Simulation summary

1. α-AlF3(01-12), 5c site, reaction Al(C2H5)* + F* + C2H6(g) → Al(C2H5)2* + HF(g) at a top Al atom (originally bonded to 5 F), cell area 1.92 nm²: RPBE//r²SCAN+rVV10 (remark: not checked against measurements; a state may be metastable) ΔE_rxn for the ligand-uptake step 3.12 eV
2. surface-fluorinated α-Al2O3(0001), 15.3 F nm⁻², reaction Al(CH3CN)* + CH3CN(g) → Al(CH3CN)2* at a top Al atom (originally bonded to 3 O and 3 F), cell area 1.37 nm²: HSE06-D3(BJ)//r²SCAN+rVV10 (remark: not checked against measurements; a state may be metastable) ΔE_rxn for the ligand-uptake step -1.13 eV